Crystal & Symmetry & Functional & Film's extinction coefficient k at 532 nm & Film's refractive index n at 532 nm \\
\hline
Zn$_{2}$HfTiN$_{4}$ & Pmn2$_{1}$ & r2SCAN with the gap of HSE06, with independent particles & 0.00 & 2.61 \\
β-TeO2 & Pbca & r2SCAN with the gap of HSE06, with independent particles & 0.00 & 2.28 \\
TiS$_{2}$ & I$\bar{4}$2d & r2SCAN with the gap of HSE06, with independent particles & 0.00 & 3.04 \\
HgAl2S4 & Fd-3m & r2SCAN with the gap of HSE06, with independent particles & 0.00 & 2.79 \\
anatase TiO2 & I41/amd & r2SCAN with the gap of HSE06, with independent particles & 0.00 & 2.40 \\
InAl$_{3}$S$_{6}$ & R3 & r2SCAN with the gap of HSE06, with independent particles & 0.00 & 2.74 \\
Tl$_{2}$ZrTa$_{2}$WO$_{11}$ & P$\bar{1}$ & r2SCAN with the gap of HSE06, with independent particles & 0.00 & 2.67 \\
HfTiNb4O8N4 & Pc & r2SCAN with the gap of HSE06, with independent particles & 0.00 & 2.89 \\
PbAl$_{2}$S$_{4}$ & Cccm & r2SCAN with the gap of HSE06, with independent particles & 0.00 & 2.60 \\
La$_{2}$ZrTiO$_{4}$N$_{2}$ & P2$_{1}$ & r2SCAN with the gap of HSE06, with independent particles & 0.15 & 2.89 \\
SiC & P$\bar{3}$m1 & r2SCAN with the gap of HSE06, with independent particles & 0.00 & 2.64 \\
Tl2TiTa2WO11 & C2/c & r2SCAN with the gap of HSE06, with independent particles & 0.00 & 2.94 \\
Pb$_{2}$HfTiO$_{6}$ & R3 & r2SCAN with the gap of HSE06, with independent particles & 0.00 & 2.23 \\
La2HfTiO4N2 & Pc & r2SCAN with the gap of HSE06, with independent particles & 0.00 & 2.57 \\
LuN & F$\bar{4}$3m & r2SCAN with the gap of HSE06, with independent particles & 0.00 & 2.52 \\